DFT results

Crystal, System, Theory, Remark, ¹⁷O C_Q [MHz], η_Q
low-density a-InGaZnO₄ model with ρ = 5.24 g·cm⁻³, "O atom (bonded to 2 In and 1 Zn; 3.54 Å from the defect) at interstitial H (charge -1; as a hydroxyl; nearest metals Ga at 2.4 Å, Zn at 2.8 Å, In at 2.9 Å, Ga at 3.0 Å and Ga at 3.2 Å)", r2SCAN meta-GGA, "such values missed their lab check; a learned potential made the glass; it may ionize in a larger cell; metals trap two of the electrons, and in HSE06 such forms are almost never as stable as charge +1; includes a lasting rearrangement of the glass", 4.38, 0.59